According to r²SCAN, an O atom (bonded to 3 In and 1 Zn; 3.22 Å from the defect) at interstitial H (charge +1; as a hydroxyl; nearest metals Ga at 2.4 Å, In at 2.7 Å, In at 2.7 Å, Ga at 2.9 Å and Ga at 3.1 Å) in amorphous phase of In-Ga-Zn-O with 4:1:1 cation stoichiometry (remark: not checked against measurements; a learned potential made the glass; without the cell's charged background, about 0.2 eV higher per unit of positive charge; with the core hole its sign may differ) has an initial-state ΔBE(O 1s) vs. the O mean in the defect-free film of 0.40 eV and an O 1s binding energy shift without final-state effects, relative to the same atom in the absence of the defect of 0.29 eV.
According to r²SCAN, the Σ51 (551)[1-10] symmetric tilt grain boundary in bcc Mo (remark: not checked against measurements) has a W_sep (work of separation) of 4.59 J m-2.
According to r2SCAN+rVV10, a full inhibitor layer of 1,3-dimethylimidazol-2-ylidene (bound by IMe → C5H7N2* + ½ H2) on W(110) (clean surface) (supercell area 1.48 nm², surface density 3.4 molecules per nm²) (remark: the full layer is bonded otherwise than a lone molecule) has a ⟨d(C–W)⟩ for bonds to the surface of 2.29 Å, a mean Q_Bader of a molecule's largest adsorbed fragment of -0.72 e and a Δμ per cell vs. the uninhibited surface (positive for positive end outward) of 2.50 e Å.
According to ωB97M-V//ωB97X-D3(BJ), gaseous InMeF(dmp) (name: (3-dimethylaminopropyl)fluoro(methyl)indium) (remark: not checked against measurements; the ion is at best metastable) has a vertical electron detachment energy of the rearranged anion of 1.01 eV.
At the r²SCAN level, a substitutional Mn impurity (Mn_Cu) in Cu (Fm-3m) (periodic simulation cell of 108 sites) shows a net Bader charge of manganese of 0.72 e, a closest Mn-Cu contact of 2.56 Å, a Mn off-site displacement of 0.00 Å, a coordination number of Mn of 12, a relaxation volume ΔV_rel of 3.6 Å3 and a one-third of the trace of the elastic dipole tensor of 3.7 eV.
At the PBEsol level, ThCr2Si2-type Co2Si2Sr (I4/mmm) (at the r2SCAN equilibrium geometry) shows a ρ₀λ product along a (constant mean free path approximation) of 19.9 ×10⁻¹⁶ Ω m², a c-axis ρ₀λ figure of merit in the constant-mean-free-path approximation of 16.7 ×10⁻¹⁶ Ω m² and a resistivity times electron mean free path (same λ for all states, from the directional mean of the conductivity) of 18.7 ×10⁻¹⁶ Ω m².
According to rev-vdW-DF2, the band of the rock of CH3 bonded to N (the 2nd highest in wavenumber of 3 such; one mode per cell) at the reacting site after the step O-H* + Mo(NtBu)2(NMe2)2 → O-Mo(NtBu)2(NMe2)* + HNMe2 on hydroxylated (101) face of α-cristobalite SiO2 with 4.9 OH nm⁻² present as single silanols (in-plane cell area of 1.6 nm²) (remark: not checked against measurements; the product may have lower forms) has an IR intensity per cell with the field normal to the surface of 1.2 km/mol.
At the ωB97M-V//r2SCAN+rVV10 level, Co(MeCp)2 adsorbed on hydroxylated α-Al2O3(0001), with 15.3 bridging OH per nm² (coverage 0.73 per nm², intact) (remark: not checked against measurements) shows an adsorption energy (negative if bound) of -0.89 eV.